Simulation summary

Q: What does DFT (r2SCAN) give for CuRb4Si2O7 (P-1, #2)?
A: The elastic constant (C44) is 27.8 GPa, the elastic constant (C55) is 19.6 GPa, the elastic constant (C66) is 15.8 GPa, the elastic constant (C14) is -3.3 GPa, the elastic constant (C15) is 1.1 GPa and the elastic constant (C16) is 1.8 GPa.

Task: estimate the DFT (r2SCAN) result for AgAs3O8 (C2/m, #12).
Answer: energy above hull 39 meV/atom, cohesive energy 3.93 eV/atom and density 4.83 g/cm³

Task: estimate the DFT (r2SCAN) result for IrRhV2 (Amm2, #38).
Answer: largest spin moment within a sphere 0.37 μB, mean spin splitting in the top 1 eV of filled states 0.016 eV, mean spin splitting in the bottom 1 eV of empty states 0.026 eV and best other order less best altermagnet -0.6 meV per magnetic atom

Task: estimate the DFT (r2SCAN) result for Ca2Rh4ZnSn3 (P-4m2).
Answer: bulk modulus 106 GPa

Q: What does DFT (r2SCAN) give for OsSc6O12 (R-3, #148)?
A: The mean Bader charge (Sc) is 2.11 e, the mean Bader charge (Os) is 2.61 e and the mean Bader charge (O) is -1.27 e.

Q: What does DFT (r2SCAN) give for AlGa2Pt (Cmcm, #63)?
A: The unscreened plasma energy of free electrons is 5.44 eV, the least unscreened plasma energy over polarisations is 4.72 eV, the lowest plasmon is 17.17 eV, the sunlight absorbed by an opaque piece is 39 %, the daylight through a 10 nm film is 14 % and the width of hyperbolic range is 0.00 eV.

Task: estimate the r2SCAN shifted to the HSE06 gap result for Eu6BaH2Si3B6O26 (P6mm, #183).
Answer: onset of direct absorption at 1 per μm 3.30 eV, calculated onset above band gap 0.01 eV, onset of direct absorption at 10 per μm 3.36 eV, direct absorption at 589 nm 0.00 per μm and efficiency of an ideal solar cell 0.5 μm thick by direct absorption 2.2 %

Q: What does DFT (r2SCAN) give for Ru5Pt4 (I4/mmm)?
A: The energy of formation is 0.0 eV per atom.

Q: What does DFT (r2SCAN) give for PtTi2P2 (P63/mmc, #194)?
A: The interband ε2 (3 eV) is 10 and the interband ε2 (5 eV) is 8.8.

Task: estimate the r2SCAN+rVV10 result for C10H11Cl4CuN3 (P-1).
Answer: nearest neighbours (N–H) 1.03 Å, nearest neighbours (C–H) 1.08 Å, nearest neighbours (C–N) 1.35 Å, nearest neighbours (H–Cl) 2.02 Å and nearest neighbours (Cu–Cl) 2.24 Å

Q: What does DFT (r2SCAN) give for Pt2Pd3Sb2 (C2/m, #12)?
A: The states at Fermi level with spin-orbit coupling is 0.41 per eV per atom.

Q: What does DFT (r2SCAN) give for Zn2PtNi2 (C2/m, #12)?
A: The reflectance (450 nm) is 54 %, the reflectance (550 nm) is 58 %, the reflectance (633 nm) is 61 % and the reflectance (650 nm) is 61 %.

Q: What does DFT (r2SCAN) give for Ni2ZrHf3 (Fmm2, #42)?
A: The nearest neighbours (Ni–Ni) is 2.61 Å, the nearest neighbours (Hf–Ni) is 2.69 Å and the nearest neighbours (Zr–Ni) is 2.77 Å.

Q: What does r2SCAN+SOC give for Sc2YCs3Te6 (C2/m, #12)?
A: The valence spin splitting is 0.00 meV, the valence spin splitting coefficient α is 0.00 eV Å, the conduction spin splitting is 0.00 meV and the conduction spin splitting coefficient α is 0.00 eV Å.

Task: estimate the DFT (r2SCAN) result for In3PdBa4 (Pmm2, #25).
Answer: resistivity times mean free path along worst axis 54.8 ×10⁻¹⁶ Ω m² and spin polarisation of current -14 %

Task: estimate the DFT (r2SCAN) result for Zn3Au2 (Fdd2, #43).
Answer: states at the Fermi level per eV per atom of its element (Au 5d) 0.059 and states at the Fermi level per eV per atom of its element (Zn 3d) 0.005

Task: estimate the DFT (r2SCAN) result for Sc5Pt6Al (Immm).
Answer: unscreened plasma energy of free electrons 5.54 eV, least unscreened plasma energy over polarisations 4.99 eV, lowest plasmon 12.28 eV, plasmonic quality −ε1/ε2 at 633 nm 1.1, sunlight absorbed by an opaque piece 33 % and daylight through a 10 nm film 56 %

Task: estimate the DFT (r2SCAN) result for TmNiSb (F-43m).
Answer: electrons per atom (filled shells, Sb 5p) 3.7 and band centre from the valence band top (filled shells, Sb 5p) -3.47 eV

Q: What does DFT (r2SCAN) give for Ni2YTe3 (P21/m, #11)?
A: The nearest neighbours (Ni–Te) is 2.48 Å and the nearest neighbours (Y–Ni) is 2.98 Å.

Q: What does r2SCAN+U shifted to the HSE06 gap give for KMoO(PO4)Cl (P4/nmm)?
A: The refractive index at 589 nm (across c) is 1.75 and the refractive index at 589 nm (along c) is 1.92.

Q: What does DFT (r2SCAN) give for Ga4Pt4Sc3 (Immm, #71)?
A: The permittivity at 633 nm (ε1) is -0.92 and the permittivity at 633 nm (ε2) is 17.

Task: estimate the DFT (r2SCAN) result for ScBaBS4 (P21/m, #11).
Answer: hole mass (along b) 0.36 m_e, hole mass (at 17° from the normal to the ab plane) 2.9 m_e and hole mass (at 17° from a) 6.4 m_e

Task: estimate the r2SCAN+rVV10 result for Ga2CaBa2P4 (C2/m, #12).
Answer: mean Bader basin volume (Ba) 27.5 Å³, mean Bader basin volume (Ca) 13.4 Å³, mean Bader basin volume (Ga) 15.0 Å³ and mean Bader basin volume (P) 31.0 Å³

Q: What does DFT (r2SCAN) give for Sn2Pt9Ge (P4/mmm, #123) (remark: metallic, and in good metals electrons carry most of the heat)?
A: The bulk over shear modulus is 3.90, the longitudinal sound speed is 4.09 km/s, the transverse sound speed is 1.79 km/s, the mean sound speed is 2.02 km/s, the Debye temperature is 239 K and the minimum lattice thermal conductivity is 0.67 W/(m K).